Compound, Case, Functional, Result
transition state of the gas-phase protolysis Ti(N(CH3)2)3Cp + CH3OH → Ti(N(CH3)2)2(CH3O)Cp + HN(CH3)2, on the S = 0 spin surface, ωB97X-D3(BJ), length of the breaking Ti–N bond 2.17 angstrom; Ti–N Mayer BO (bond being broken) 0.60; length of the breaking H–O bond 1.13 angstrom; H–O Mayer BO (bond being broken) 0.61; forming Ti–O bond length 2.34 angstrom; BO_Mayer(Ti–O) of the forming bond 0.43
the intermediate in the aqueous cleavage of the Ti-N bond of TiF3-NH2 (a cluster model of the oxidised surface of a nitride of Ti) by HO2⁻ (keeping its O-O bond), "3 further explicit waters, etchant at 1 mol/L, a path on which the metal first binds the new group; at this point: with the bond whole and a new group other than water on the metal", B3LYP-D4/C-PCM, Ti–N distance to the leaving group 2.230 angstrom
aqueous species TiF3–NHTi(OH)3, prior to attack on the bond marked by the dash, B3LYP-D4/C-PCM, Ti–N distance to the leaving group 1.831 angstrom
the first intermediate in the aqueous cleavage of the Ti-N bond of TiF3-NHTi(OH)3 (a cluster model of the oxidised surface of a nitride of Ti) by H2O2 (keeping its O-O bond), "3 further explicit waters, etchant at 1 mol/L, a path on which the metal first binds the new group; at this point: with the bond whole and a new group other than water on the metal", B3LYP-D4/C-PCM, Ti–N distance to the leaving group 2.147 angstrom